Simulation summary

PBEsol predicts that Nb2 Se5 (I4/mmm) (external pressure of 2 GPa) has a density of states within about 0.2 eV of the Fermi level of 0.506 states/eV per atom.

MACE-MPA-0 (machine-learned potential) predicts that As5 Bi3 (R3m) (remark: doubtful: it relaxed to a cell whose proportions differ from the given one's by over 8%) has an elastic constant C44 of 14.16 GPa, a Poisson's ratio (Hill average) of 0.349, a longitudinal speed of sound in a polycrystal of 2.804 km/s, a transverse speed of sound in a polycrystal of 1.349 km/s and an elastic Debye temperature of 148.5 K.